First-principles data

Calculations on a Ga dangling bond (backed by three N) near the interface of SiO2 on the polar faces of GaN (0.7 Å into the GaN from interface 1, the Ga face, (0001), of GaN against SiO2, total charge 0, reaction: Ga• + H2S → Ga-SH + H) with LC-ωPBE (remark: one path at one site in one model; the dangling bond's spin starts on another atom; a route with other bond changes is lower; the released atom ends up bonded, not free; not checked against measurements) yield a ΔE$_{TS}$ vs. DB⁰ + H$_2$S(g) of 2.04 eV.